CaAu2GeS2Se2 (C2), +2.4% biaxial strain in the (100) plane; rev-vdW-DF2; mean atomic volume 25.0 Å³/atom
InCuAg4 (No. 216); MACE-MPA-0 (machine-learned potential); mean atomic volume 19.5 Å³/atom
CoPtSe4 (P2/c); r2SCAN+rVV10; electronic density of states near the Fermi level (within about 0.4 eV) 0.348 states/eV per atom; E − E(P2/m ordering) -1.568 meV/atom
RbNaAg2Se2 (C2/m); hybrid DFT (HSE06); formation energy from the elements -0.66 eV/atom
AgCuIn2Bi4 (P3m1); PET-OMat-S (machine-learned potential); wavenumber of the lowest-lying optical phonon at the Brillouin zone centre (negative if imaginary) 25.40 cm^-1
Cu3Co (No. 139); MACE-MPA-0 (machine-learned potential); formation energy from the elements 0.17 eV/atom
IrGe (No. 14); DFT (r2SCAN); mean distance d_avg of the 8 nearest atoms from the Ge site 2.625 Å
beta-tin monosulfide (No. 63); DFT (r2SCAN); length of lattice vector a 4.086 Å; lattice parameter b 11.80 Å; c-axis length 4.089 Å; volumetric mass density 5.076 g/cm^3; nearest-neighbor distance averaged over all atoms 2.571 Å; shortest Sn–neighbor distance in the first coordination shell 2.571 Å; vs experimental value: SnS (orthorhombic, Pnma): density 5.22 g/cm³ (298 K)
Mn2Pt5Co (P3m1); DFT (PBEsol); total magnetic moment per atom 1.18 μ_B/atom
Li5NI2 (Immm); TASK; conduction-band effective mass 0.44 m_0
Ru7Fe (No. 225); PET-OMat-S (machine-learned potential); wavenumber of the lowest-lying optical phonon at the Brillouin zone centre (negative if imaginary) 86.89 cm^-1
Na3CrH6 (C2/m), -1% biaxial strain in the (001) plane; HSE06+BSE; binding energy of the first direct exciton 2.681 eV; excitation energy of the lowest-lying bright excitonic state 3.828 eV; lowest photon energy hν with α ≥ 10 μm⁻¹ 3.700 eV
Fe3Ir (Immm); DFT (r2SCAN); length of lattice vector a 2.919 Å; lattice parameter b 4.173 Å; c-axis length 8.338 Å; volumetric mass density 11.76 g/cm^3; nearest-neighbor distance averaged over all atoms 2.526 Å
C6H8As2 (No. 14); rVV10; hole effective mass mh* harmonically averaged over directions 0.445 m_0
Mn2Na2NiO6 (No. 146); DFT (r2SCAN); largest local magnetic moment (spin contribution) 2.831 Bohr magnetons
Mn2W5 (C2/m); DFT (r2SCAN); formation energy from the elements 0.18 eV/atom
Ge2N2O (No. 36); DD-r2SCANH; calculated band gap Eg 5.51 eV
NbMoSe4 (Amm2); HSE12; electronic density of states near the Fermi level (within about 0.4 eV) 0.309 states/eV per atom
In3NiMn2 (No. 123); PBEsol+SOC; electronic density of states near the Fermi level (within about 0.2 eV) 0.654 states/eV per atom; largest local magnetic moment (spin contribution) 3.028 Bohr magnetons; maximum on-site orbital magnetic moment (absolute value) 0.021 Bohr magnetons
Si8Ge3C3Sn2 (No. 6), under 4.5 GPa; DFT (PBEsol); electronic density of states near the Fermi level (within about 0.4 eV) 0.150 states/eV per atom
NiFe2Mn (No. 123), +0.8% isotropic strain within the (001) plane; DFT (PBEsol) (remark: doubtful); ε⊥ (normal to the (001) plane) -0.783 %
GaInLu4N2 (No. 187); DFT (r2SCAN); second-order elastic constant C33 197.3 GPa; second-order elastic constant C44 72.65 GPa; isotropic Poisson ratio (VRH) 0.233; longitudinal sound velocity vl (polycrystalline) 4.399 km/s; transverse wave speed cT in a polycrystalline solid 2.595 km/s; elastic Debye temperature θD 323.0 K
LiBSe2 (No. 122), uniaxial strain ∥ [001]: -0.5%; MS0; lowest photon energy hν with α ≥ 10 μm⁻¹ 4.466 eV; power reflection coefficient at 589 nm 18.35 %; n(589 nm) 2.499; extinction coefficient at 589 nm 0.000; n(193 nm) 3.010; extinction coefficient at 193 nm 2.116
WTa2S4Te2 (No. 156); r2SCAN-L; electronic density of states near the Fermi level (within about 0.2 eV) 0.752 states/eV per atom